Calculated properties

Task: estimate the DFT-PBEsol result for Y8Bi3SbTe4 (space group No. 166).
Answer: DOS near EF (about ±0.4 eV) 0.410 states/eV per atom

Q: What does DFT-r2SCAN give for barium lead scandium oxide (BaPb2Sc4O9) (space group No. 166)?
A: The ΔEf is -3.07 eV atom⁻¹.

Task: estimate the DFT-HSE06 result for a (100)-oriented surface of Ca2Cu2Ga intermetallic (space group No. 15) (13.7 Å thick).
Answer: calculated VBM–CBM gap 0.00 eV

Q: What does DFT-r2SCAN give for Zr4C2AsSe (space group No. 187)?
A: The cell length a is 3.482 Å, the c-axis lattice parameter is 12.56 Å, the crystallographic density Dx is 6.832 g/cm³, the average nearest-neighbor distance ⟨dNN⟩ is 2.458 Å and the average nearest-neighbor distance around As (CN = 6) is 2.751 Å.

Q: What does PBEsol+DMFT give for niobium cobalt arsenide (NbCoAs) (space group No. 62)?
A: The largest lasting magnetic moment of any d shell in the paramagnetic regime is 0.186 Bohr magnetons, the largest instantaneous d-shell magnetic moment is 1.723 Bohr magnetons and the quasiparticle mass enhancement factor m*/mb is 1.291.

Task: estimate the DFT-HSE06 result for Pb2STe(11-20) surface (space group No. 160) (12.8 Å thick).
Answer: calculated Eg (direct) 1.747 eV

Task: estimate the PET-OMAD-S (machine-learned potential) result for SrCaNCl (space group R3m).
Answer: modulus of rigidity (Hill average) 35.17 GPa, Young's modulus (Voigt–Reuss–Hill average) 87.03 GPa, single-crystal elastic constant C11 108.2 GPa, single-crystal elastic constant C12 31.51 GPa, single-crystal elastic constant C13 30.47 GPa and single-crystal elastic constant C33 96.51 GPa

Q: What does DFT (LDA) give for a (010)-oriented film of lead tin selenide (Pb3Sn2Se5) (thickness ≈ 9 Å, indexed as {100} in the underlying cubic cell, Ge substituted for the outermost Sn)?
A: The VBM depth below vacuum is 4.60 eV.

Q: What does MACE-MPA-0 (machine-learned potential) give for Mn2Fe3Ni7 intermetallic (space group No. 22)?
A: The bulk modulus K is 171 GPa.

Q: What does DFT-HSE06 give for Cd2Ge2PAs3 (space group No. 5)?
A: The calculated widest DOS gap near the Fermi level EF is 0.772 eV and the calculated HOMO-LUMO energy gap ΔEHL is 0.772 eV.

Task: estimate the DFT-PBEsol result for Ga substituting for Cd in Mg2Ag3Cd3 intermetallic (space group No. 187) (substitution level 1/9).
Answer: DOS near EF (about ±0.4 eV) 0.277 states/eV per atom

Task: estimate the PET-OMat-S (machine-learned potential) result for Co4PdNi intermetallic (space group No. 38) (remark: without LO-TO splitting).
Answer: highest phonon wavenumber at q = 0 (without LO–TO splitting) 273 cm-1

Task: estimate the SevenNet-0 (machine-learned potential) result for Pt substituting for Co in Co2HfSi2 (space group I4/mmm) (1 in 10).
Answer: substitutional energy -0.14 eV

Task: estimate the DFT-r2SCAN result for rubidium potassium beryllium arsenide (Rb2K2BeAs2) (space group No. 166).
Answer: ΔEf -0.55 eV atom⁻¹

Task: estimate the r²SCAN-L result for HfZr2Zn3 intermetallic (space group No. 123).
Answer: DOS near EF (about ±0.4 eV) 0.463 states/eV per atom

Task: estimate the BLYP result for Co substituting for Ni in ZrNi2Si2 (space group I4/mmm) (1 in 10).
Answer: DOS near EF (about ±0.4 eV) 0.621 states/eV per atom, spin polarization near the Fermi level -1.75 %, total spin moment per cell 0.744 Bohr magnetons and largest local magnetic moment (spin contribution) 0.391 Bohr magnetons